Computed values

a 5-layer stack of WSe2 in AbA BcB AbA CaC AcA stacking, sites lettered from the bottom, anions in capitals / rev-vdW-DF2 with spin-orbit coupling (remark: not checked against measurements) / mean electrostatic potential at the atomic positions in layer 2 referenced to that in layer 1 (bottom layer counted first): -40.2 mV / mean electrostatic potential at the atomic positions in layer 3 referenced to that in layer 2 (bottom layer counted first): 50.8 mV / mean electrostatic potential at the atomic positions in layer 4 referenced to that in layer 3 (bottom layer counted first): 51.6 mV / mean electrostatic potential at the atomic positions in layer 5 referenced to that in layer 4 (bottom layer counted first): -8.9 mV
Lu1 Os2 (space group P63/mmc) / r2SCAN (remark: not checked against measurements) / ρ₀λ product along a (constant mean free path approximation): 15.8 ×10⁻¹⁶ Ω m² / (ρ₀λ)_c, constant mean free path: 6.37 ×10⁻¹⁶ Ω m² / directionally averaged resistivity–mean free path product, constant-λ approximation: 10.6 ×10⁻¹⁶ Ω m²
Ga1 Sb1, Ga-site Al, neutral / HSE06 / isotropic on-site force constant of Al: 8.8 eV/Å²
gaseous Lu(C2H12B2N)3(thf) (C2H12B2N has SMILES [BH3-][N+]([BH3-])(C)C), from the crystal with space group P21/c, 4 formula units per primitive cell / rev-vdW-DF2 / total dipole moment: 5.33 D / mean bond length ⟨d(Lu–O)⟩: 2.349 angstrom / mean bond length ⟨d(Lu–B)⟩: 2.770 angstrom
β-Si3N4(0001) surface terminated with 6.0 NH2 and 6.0 NH per nm², band of the Si-N stretch of NH2 bonded to Si (mixed with the motion of the slab's own bonds; 2 modes per cell) at the reacting site before the step N-H* + SiMe2(NMe2)2 → N-SiMe2(NMe2)* + HNMe2, 1.5 nm² cell / rev-vdW-DF2 / mean length of the bonds involved in the stretch: 1.741 angstrom
interstitial O in amorphous In-Ga-Zn oxide (In:Ga:Zn = 2:1:3), at a site where it rests at charge 0 as a peroxide ion, with O bonded to Zn at 1.95 Å, Zn at 1.97 Å, Zn at 2.43 Å, and O bonded to Zn at 1.95 Å, In at 2.22 Å / r2SCAN (remark: a learned potential made the glass; not checked against measurements, and a related check on crystals missed; a single hole may be bound too weakly; one site in one model; a lower form of another sort isn't counted) / defect correlation energy U_eff: -0.68 eV
t-phase Hf0.5Zr0.5O2 (P42/nmc) with 12.5% La (cation-site basis) and 3.12% compensating O vacancies (O-site basis), clamped to the polar phase's (111) plane at -2% biaxial strain, in its own lowest orientation, one quasi-random Hf14Zr14La4O62 cell / r2SCAN+rVV10 (remark: not checked against measurements; the tetragonal cell is distorted, and is tetragonal only on average) / smallest of the three pseudocubic lattice parameters: 5.148 angstrom / bpc (apc ≤ bpc ≤ cpc): 5.164 angstrom / max(apc, bpc, cpc): 5.167 angstrom
bare (100) face of TiN, reaction SiH3(nBu) → SiH2(nBu)* + H* (SiH3(nBu) = butylsilane), 1.16 nm² cell / rev-vdW-DF2//r2SCAN+rVV10 (remark: r2SCAN+rVV10 missed its lab check on barriers) / activation energy from the adsorbed state: 1.02 eV / TS energy relative to separated reactants: 0.10 eV
Cu (space group Fm-3m), under a constant hydrostatic tension of 2 GPa, in tension along [111], other stresses relaxed, stress and strain counted from the hydrostatic state / r2SCAN (remark: past the first instability in r2SCAN) / lateral strain in the [1-10] direction at 12.5% elongation: -2.1 % / lateral strain in the [1-10] direction at 15% elongation: -2.3 % / lateral strain in the [1-10] direction at 15.6% elongation: -2.4 % / lateral strain in the [1-10] direction at 16.2% elongation: -2.5 % / lateral strain in the [1-10] direction at 17.5% elongation: -2.6 % / lateral strain in the [1-10] direction at 20% elongation: -2.8 %
Si:Bi (Fd-3m, [Bi] = 2.3×10²⁰ cm⁻³, 0.463% of Si sites), periodic array of neutral dopants, at the undoped r2SCAN lattice, no spin-orbit coupling / LAK on r2SCAN geometries (remark: the same calculation in HSE06 missed its lab check) / optical effective mass m*_opt from rigidly filling the undoped host's conduction band with as many electrons: 0.317 m₀ / unscreened intraband plasma energy ħω_p of the dopant-free host with the Fermi level rigidly shifted to the same electron density: 0.999 eV
bare molybdenum(110), reaction MoOCl4 → MoOCl3* + Cl* at a full inhibitor layer of ethanol (bound by EtOH → C2H5O* + ½ H2; 5.9 per nm²), 1.54 nm² cell / r2SCAN+rVV10 (remark: not checked against measurements; a product has no bond to the surface, and might desorb; the inhibitors move aside, over an unknown barrier) / energy of the adsorbed products relative to the separated reactants: -3.38 eV
bis(1-dimethylamino-2-methyl-2-propoxo)germanium adsorbed on hydroxylated α-Al2O3(0001), with 15.3 bridging OH per nm², coverage 0.73 per nm², intact / RPBE-D3//r2SCAN+rVV10 (remark: not checked against measurements) / adsorption energy, negative when adsorption is favourable: -1.32 eV
the gas-phase reaction MoCl4(PMe3)2 → MoCl3(PMe3)2 + Cl / ωB97M(2)//PBE0-D3(BJ) / bond strength as the dissociation enthalpy at T = 298 K: 320.4 kJ mol⁻¹
amorphous InGaZnO4, In atom (with a share of the trapped electrons; neighbours O at 2.08, 2.13 and 2.15 Å; nearest metal Ga at 2.66 Å; 4.68 Å from the defect) at interstitial H (charge -1; as a hydroxyl; nearest metals Zn at 2.4 Å, Zn at 2.4 Å, Zn at 2.5 Å, In at 2.7 Å and Ga at 2.8 Å) / HSE06 ΔSCF on r2SCAN geometries (remark: not checked against measurements; a learned potential made the glass; metals trap two of the electrons, and in HSE06 such forms are almost never as stable as charge +1; includes a lasting rearrangement of the glass; without the cell's charged background, about 0.2 eV higher per unit of positive charge) / ΔBE(In 3d) relative to the In mean in the defect-free film: -0.26 eV
gaseous LaBr2, name: lanthanum dibromide / PBE0-D3(BJ)//ωB97X-D3(BJ) (remark: not checked against measurements) / ionization energy (adiabatic): 5.94 eV / vertical electron affinity: 1.13 eV / electron affinity (adiabatic): 1.21 eV / E(neutral) − E(anion) at the anion's equilibrium geometry: 1.29 eV
Y-doped, O-deficient Pca2_1 ZrO2 with Y on 6.25% of cation sites and O vacancies on 1.56% (charge-compensating) plus 3.12% (uncompensated) of the O sites, stress-free, one quasi-random Zr30Y2O61 cell / r2SCAN+rVV10 / mean atomic charge of Y from Bader analysis: 2.18 e / mean atomic charge of Zr from Bader analysis: 2.61 e / mean atomic charge of O from Bader analysis: -1.35 e